Simulation summary

Q: What does r²SCAN give for ZrGaSn (space group I4/mmm)?
A: The net spin moment is 0.00 μB per atom.

Q: What does r²SCAN give for LiGdPt2P2 (space group P-3m1)?
A: The net spin moment is 0.00 μB per atom.

Task: estimate the r2SCAN+rVV10 result for YBi2O4I (space group P4/mmm).
Answer: net spin moment 0.00 μB per atom

Q: What does r2SCAN+rVV10 give for K2Mg2Te3 (space group I-4m2)?
A: The net spin moment is 0.00 μB per atom.

Q: What does r²SCAN give for ZrNiSiAs (space group P4/nmm) (remark: the magnetic order is undecided)?
A: The net spin moment is 0.10 μB per atom.

Task: estimate the r²SCAN result for LaCuPb (space group F-43m).
Answer: net spin moment 0.00 μB per atom

Q: What does r2SCAN+rVV10 give for Ta7Mo2Sn (space group P4/nmm)?
A: The net spin moment is 0.00 μB per atom.

Task: estimate the r2SCAN+rVV10 result for CsPdPtS3 (space group C2/m).
Answer: net spin moment 0.00 μB per atom

Task: estimate the r2SCAN+rVV10 result for ordered Cs0.5Rb0.5ScO2 (space group P2/m).
Answer: net spin moment 0.00 μB per atom

Q: What does r²SCAN give for NaBS2 (space group R-3c)?
A: The net spin moment is 0.00 μB per atom.

Task: estimate the r²SCAN result for Li2BaSiSe4 (space group I-42m).
Answer: net spin moment 0.00 μB per atom

Q: What does r²SCAN give for B33 ZrNi (space group Cmcm)?
A: The net spin moment is 0.00 μB per atom.

Q: What does GGA-PBE give for KCu2Se2 (space group I4/mmm)?
A: The net spin moment is 0.00 μB per atom.

Q: What does r²SCAN give for Tl2Ti2O7 (space group Fd-3m)?
A: The net spin moment is 0.00 μB per atom.

Q: What does r2SCAN+rVV10 give for beta-zirconium nitride iodide?
A: The net spin moment is 0.00 μB per atom.

Task: estimate the r²SCAN result for Ti2Be2C3 (space group R-3m).
Answer: net spin moment 0.00 μB per atom